r2SCAN run on amorphous InGaZnO4 of low density (5.24 g/cm³), O atom (bonded to 2 In and 1 Ga; 3.19 Å from the defect) at an O vacancy holding two H (charge 0; as two H on metals; the missing O was bonded to 2 In and 2 Zn; nearest metals Zn at 2.1 Å, In at 2.2 Å, Zn at 2.6 Å, In at 3.2 Å and Ga at 3.4 Å) (remark: such values missed their lab check; a learned potential made the glass; includes a lasting rearrangement of the glass) finished: quadrupole coupling C_Q of ¹⁷O = 4.94 MHz, field-gradient asymmetry η = 0.32